Simulation summary

We ran r²SCAN on Cu in place of Co at the CoSi(001) (B20)/TaN(0001) (WC-type, Ta-terminated) coincidence interface (solute coverage 1 atom per 1.54 nm², 8:21 coincidence cell, 0° rotation, TaN strained -0.5% and -1.5%) (remark: not checked against measurements; an idealized interface, with no sites tried inside the TaN; r2SCAN probably overstates its magnetism; the host has moments that may be an artifact; the interface was relaxed in a higher electronic state; the conductor would break within itself first) and found that its free-surface segregation energy from a substitutional site in bulk CoSi (negative if bound) (solute on the CoSi fracture surface) is -0.93 eV.
When an N atom (in H8NSi3; bonded to 3 Si) of reacted trisilylamine (split into FH8NSi3 (with F from the slab, with no bond to the surface) and H (on Si)) on silicon (100) surface in the 2×1 reconstruction with one fluorine atom bonded to each dimer atom (adsorbed at a surface density of 0.85 × 10¹⁴ per cm²) is calculated with HSE06 ΔSCF on r²SCAN+rVV10 geometries (remark: its lab check passed, but had no case like this; other products may be lower), the core-level N 1s binding energy (from the vacuum level of the adsorbate-free surface, calibrated to one measured line) is 403.73 eV.
When an O atom (bonded to 3 Ga; 3.00 Å from the defect) at an O vacancy (charge 0; the missing O was bonded to 3 Ga; nearest metals Ga at 1.4 Å, Ga at 1.6 Å, Ga at 2.3 Å, Ga at 3.1 Å and Ga at 3.6 Å) in amorphous Ga2O3 is calculated with LAK on r²SCAN geometries (remark: such values missed their lab check; a learned potential made the glass), the quadrupole coupling C_Q of ¹⁷O is 4.55 MHz.
We ran LAK on r²SCAN geometries on an O atom (bonded to 3 Zn; 2.06 Å from the defect) at interstitial H (charge -1; as a hydroxyl; nearest metals Zn at 2.4 Å, Zn at 2.4 Å, Zn at 2.7 Å, Zn at 2.9 Å and Ga at 3.3 Å) in amorphous Ga-Zn-O with Ga:Zn = 1:2 (remark: such values missed their lab check; a learned potential made the glass; metals trap two of the electrons, and in HSE06 such forms are almost never as stable as charge +1; includes a lasting rearrangement of the glass) and found that its quadrupole coupling C_Q of ¹⁷O is 3.30 MHz.
When the ligand transfer F* + Hhfac → hfac* + HF, which hands hfac to a top Ca atom (originally bonded to 7 F) on CaF2 (111) (surface area of 1.52 nm² per cell) is calculated with ωB97M-V//r²SCAN+rVV10 (remark: not checked against measurements), the adsorption energy before reaction (negative if bound) is -0.93 eV and the reaction energy (from the separated reactants to the separated products) is 0.09 eV.
When the Ti_Rh-C_i pair in Rh (elemental rhodium) (Fm-3m) (108-site supercell, pair separation 4.27 Å, 1 common host neighbor, C coordinated by 6 Rh) is calculated with PBEsol on rescaled r²SCAN geometries (remark: not checked against measurements), the binding energy (positive if they attract) is 0.057 eV.
We ran rev-vdW-DF2//r²SCAN+rVV10 on the reaction AlCl3(N2H4)2* + 3 H* (on O) → Al vacancy holding 3 H + AlCl3(N2H4)2(g) at a top Al atom (originally bonded to 3 O) on pristine α-Al2O3(0001) (surface area of 1.37 nm² per cell) (remark: not checked against measurements; a state may be metastable) and found that its desorption energy of the etch product is 3.71 eV.
When Ga on Si's site near the interface of Si3N4 on the polar faces of Al0.25Ga0.75N (1.7 Å into the amorphous Si3N4 from interface 1, the metal face, (0001), of Al0.25Ga0.75N against Si3N4, at a site bonded to 4 N) is calculated with TASK (remark: one site in one model; shallow levels aren't counted), the stable charge with the Fermi level at the VBM of Al0.25Ga0.75N is 0.00 e and the stable charge with the Fermi level at the CBM of Al0.25Ga0.75N is -1 e.